Compound & Space group & Theory & Oxygen K-edge XANES linear dichroic signal [Mb] & BSE core-exciton binding energy of the first O K-edge peak [eV] \\
\hline
Ca4(O2)F6 & Cmmm & BSE on r²SCAN & 16.18 & 5.9 \\
BaY$_3$O$_2$F$_9$ & P$\bar{6}$m2, hexagonal & BSE on r²SCAN & 18.09 & 5.8 \\
Ga3OCl5 & P-1 & BSE on r²SCAN & 5.84 & 1.1 \\
CaAg$_2$O$_2$Br$_2$ & C2/m, monoclinic & BSE on r²SCAN & 14.04 & 2.0 \\
Ca$_2$O$_2$Cl$_2$ & C2/m, monoclinic & BSE on r²SCAN & 16.39 & 5.2 \\
Bi$_4$O$_2$F$_{10}$ & P$\bar{1}$, triclinic & BSE on r²SCAN & 16.37 & 3.8 \\
ordered Hf$_{0.875}$Zr$_{0.125}$O$_2$ & P1, triclinic & BSE on r²SCAN & 2.73 & 0.6 \\
WOF$_4$ & I4/m, tetragonal & BSE on r²SCAN & 6.27 & 4.7 \\
NOPF$_6$ & P1, triclinic & BSE on r²SCAN & 15.53 & 8.0 \\
NO$_2$B$_2$F$_7$ & C2, monoclinic & BSE on r²SCAN & 11.64 & 8.6 \\
Bi$_2$OF$_4$ & P$\bar{1}$, triclinic & BSE on r²SCAN & 2.60 & 0.6 \\
LiBe5NOF12 & P1 & BSE on r²SCAN & 15.14 & 8.2 \\